Compound; Symmetry; Case; Theory; Remark; Formation energy [eV]
ordered Sn₀.₅Si₀.₅C; P6₃mc; neutral vacant Si site, 32-atom supercell, referenced to the pure elements; PBE+rVV10L; doubtful: it includes the strain energy of another functional's geometry; 5.53
2H-tungsten(IV) selenide; -; neutral W-on-Se antisite defect, 24-atom host supercell, W-rich regime; rVV10; -; 4.84
ordered In₀.₈Ga₀.₂P; Cm; neutral Ga self-interstitial, 30-atom supercell, referenced to the pure elements; PW91; doubtful: it includes the strain energy of another functional's geometry; 2.74
PtSe₂Te₂Ti; Pm; neutral vacant Se site (next to 1 Pt and 2 Ti), 24-atom supercell, referenced to the pure elements; rev-vdW-DF2; doubtful: it includes the strain energy of another functional's geometry; 2.34
ordered Sc₀.₇₅Al₀.₂₅N; Cmmm; neutral vacant N site (next to 1 Al and 5 Sc), 32-atom supercell, referenced to the pure elements; DFT (LDA); -; 3.93
trimagnesium diphosphide; P-3m1; neutral vacant Mg site (4-fold site), 30-atom host supercell, Mg-rich regime; DFT-PBEsol; -; 3.09
Ga₄Ti₅; P6₃/mcm; neutral vacant Ga site (8-fold site), 36-atom host supercell, Ga-rich regime; DFT-r2SCAN; -; 0.99
ilmenite-type LiNbO3; R-3; neutral O vacancy, 40-atom cell, from the pure elements; DFT-PBEsol; -; 5.70
Mg3ZnO4; Pmm2; neutral Cu interstitial, under +0.75% of biaxial strain in the (010) plane ({0001} on the underlying hexagonal axes), 32-atom cell, from the pure elements; MACE-MPA-0+D3(BJ) (machine-learned potential); -; 3.88
C₂Ca₃Sn₂Zr₃; P-4m2; neutral Sn-on-Zr antisite defect (site 2 of 2), 30-atom supercell, referenced to the pure elements; DFT-PBEsol; -; 1.69
PbSSeSn; Pmm2; neutral Pb-on-Sn antisite defect, 32-atom supercell, referenced to the pure elements; DFT-PBEsol; -; -0.22
CSi₅; P-6m2; neutral vacant C site, 36-atom host supercell, C-rich regime; DFT-PBEsol; doubtful: a label or description may not fit the structure that was computed; -1.16
ordered Sn₀.₂₅Ge₀.₂₅Si₀.₅O₂; C2; neutral vacant O site (site 2 of 4), 24-atom supercell, referenced to the pure elements; DFT-r2SCAN; -; 4.22
Ga2PAs; P3m1; neutral As interstitial, 36-atom cell, from the pure elements; PBE+D3(BJ); doubtful: it includes the strain energy of another functional's geometry; 3.32
AlN₃ScY; P3m1; neutral vacant Y site, 24-atom supercell, referenced to the pure elements; DFT (LDA); doubtful: it includes the strain energy of another functional's geometry; 8.50
ordered In₀.₅Ga₀.₅P; P3m1; neutral Ga-on-In antisite defect (site 3 of 3), 36-atom supercell, referenced to the pure elements; PBE+D4; doubtful: it includes the strain energy of another functional's geometry; -0.39
fluorite-type cobalt disilicide; -; neutral Co-on-Si antisite defect, 48-atom host supercell, Si-rich regime; SevenNet-l3i5 (machine-learned potential); -; 2.62
ordered Sc₀.₂₅Ga₀.₂₅Al₀.₅N; P3m1; neutral vacant N site (next to 3 Ga and 1 Sc), 32-atom supercell, referenced to the pure elements; DFT-PBE; doubtful: it includes the strain energy of another functional's geometry; 2.49
Sn4As3; R-3m; neutral As vacancy (site 1 of 2), 28-atom cell, Sn-rich; DFT-r2SCAN; -; 1.29
ordered Ge₀.₅₆₂₅Si₀.₄₃₇₅; Pm; neutral vacant Ge site (site 8 of 9), 32-atom host supercell, Ge-rich regime; DFT-PBE; doubtful: it includes the strain energy of another functional's geometry; 2.12
6H-SiC; P63mc; neutral C-on-Si antisite (site 3 of 3), 48-atom cell, C-rich; DFT-PBEsol; -; 3.24
SrLaCuO4; I4mm; neutral O vacancy (next to 1 Cu and 1 La), 35-atom cell, from the pure elements; DFT-PBE; doubtful: it includes the strain energy of another functional's geometry; 2.54
TiHfCN; R3m; neutral C vacancy, 28-atom cell, from the pure elements; PET-MAD-S 1.6 (machine-learned potential); -; 1.99
ordered HfSn₀.₅Si₀.₅O₄; Cmm2; neutral vacant O site (site 4 of 4), 24-atom supercell, referenced to the pure elements; LAK; doubtful: it includes the strain energy of another functional's geometry; 4.71